DFT (PBEsol) predicts that KIrTe2 (space group P-3m1) has a formation energy of -0.5 eV per atom. DFT (PBEsol) gives Ca4MgAg (space group P4/mmm) a lowest optical phonon at the zone centre (negative if imaginary) of 58.18 cm⁻¹, a resistivity from phonons at 300 K (in the basal plane) of 13.71 μΩ cm, a resistivity from phonons at 300 K (along c) of 15.31 μΩ cm, an electron-phonon coupling constant λ of 0.226 and an electrons' mean free path at 300 K of 11.27 nm. hybrid DFT (HSE06) predicts that Ta3W2Co (space group P4/mmm) (on the lattice of Ta3W2Mo) (remark: without LO-TO splitting) has a highest zone-center phonon of 214 cm⁻¹. DFT (r2SCAN) predicts that NiSiP (space group F-43m) has a lowest optical phonon at the zone centre (negative if imaginary) of 225.4 cm⁻¹. DFT (PBEsol) predicts that Mg3CdHgSeTe4 (space group Cm) has an electron effective mass of 0.12 electron masses. PET-MAD-S 1.6 (machine-learned potential) predicts that K3HF2 (space group P-3m1) has a shear modulus (Hill average) of 17.71 GPa, a Young's modulus (Hill average) of 43.14 GPa, an elastic constant C11 of 48.63 GPa, an elastic constant C12 of 12.29 GPa, an elastic constant C13 of 15.99 GPa and an elastic constant C33 of 43.38 GPa. DFT (r2SCAN) predicts that ScNi4In (space group F-43m) has a volume of 13 Å³ per atom. DFT (PBEsol) predicts that Na2ZnSnTe4 (space group I-4) has a bulk modulus of 19 GPa. DFT (PBEsol) predicts that Cr4Ru (space group I4/m) ((001) plane strained biaxially by -1%) has a lowest optical phonon at the zone centre (negative if imaginary) of 165.7 cm⁻¹. hybrid DFT (HSE06) gives PdNi2InSb (space group P3m1) (at p = 10 GPa) (remark: without LO-TO splitting) a highest zone-center phonon of 304 cm⁻¹. HSE12 predicts that HfVSi (space group P4/nmm) has a calculated band gap of 0.0 eV. BEEF-vdW predicts that Fe6MnPdB4 (space group Amm2) has a volume of 10 Å³ per atom.